Simulation summary

With RPBE//rev-vdW-DF2, we obtain for a layer of Mo adatoms on the Si-terminated (10-11) surface of hexagonal MoSi2 (cell cross-section 1.07 nm^2) (remark: not checked against measurements; the surface itself rearranges; at best metastable in rev-vdW-DF2; may be far too high, as forms that rebuild the surface were set aside) an average formation energy per adsorbate with respect to solid Mo, 19.7 adsorbates/nm² of 0.57 eV.